Crystal, Case, Method, Remark, Result
SiO2 on the polar faces of 4H-SiC, C atom (bonded to 3 Si at 1.88 to 1.90 Å and 1 P at 1.89 Å; bonded to the added P; 1.4 Å into the 4H-SiC from the interface at the Si face (0001) of 4H-SiC) at a Si dangling bond (backed by three C) with P in place of the Si (charge 0; 0.6 Å into the 4H-SiC from the interface at the Si face (0001) of 4H-SiC) in a stack, PBEsol ΔSCF on HSE06 geometries, atoms' shifts narrowly missed their lab check; one small model of the interface, "XPS binding-energy shift of C 1s from the same atom's defect-free value 0.35 eV; C 1s core-level shift in the initial-state approximation, with respect to the same atom in the absence of the defect 0.47 eV; final-state contribution to the C 1s core-level shift relative to the same atom without the defect -0.12 eV"
outward diffusive transport of F at the mixed Si–Ti termination of TiSi(210), "axes b < c < a, the most weakly bound atom of an adsorbed layer of 10.3 F atoms/nm² (10 per cell), with the others left on the surface, from its most stable site 2.15 to 4.3 Å deep to that up to 2.15 Å deep", RPBE on rescaled rev-vdW-DF2 geometries, "not checked against measurements; not the effective barrier, as the route passes a lower minimum that would trap the atom", "energy of the saddle point relative to the starting site, without zero-point energy 0.66 eV"
"α-quartz SiO2(0001) with 9.7 geminal silanols per nm², after adding 2.8 HCl per nm²", "one impact of a neutral 25 eV Ar atom, incident along the normal, on a line that passes 1.88 Å from Cl 2.1 Å above the top and 0.48 Å from H 0.6 Å above the top, slab at 0 K", r²SCAN molecular dynamics, "the total energy wasn't well conserved; one trajectory, not a mean", max. recoil energy (target Si atoms) 1.44 eV; max. recoil energy (target O atoms) 7.50 eV; max. recoil energy (target H atoms) 0.75 eV; max. recoil energy (target Cl atoms) 2.37 eV
"P42/nmc tetragonal HfO2:(Al,H), Al on 6.25% of cation sites, H on 3.12% of anion sites", "stress-free, Hf30Al2O62H2 SQS supercell, one configuration", LDA, "the same calculation in r2SCAN+rVV10 missed its lab check; the tetragonal cell is distorted, and is tetragonal only on average; the cell is held, and may deform if free; functionals disagree widely", "mean strain-clamped static permittivity, electronic plus ionic 33.6; lowest principal static dielectric constant at constant strain 20.4; intermediate principal component of the static permittivity tensor (clamped) 34.3; largest principal static dielectric constant at fixed strain 46.3"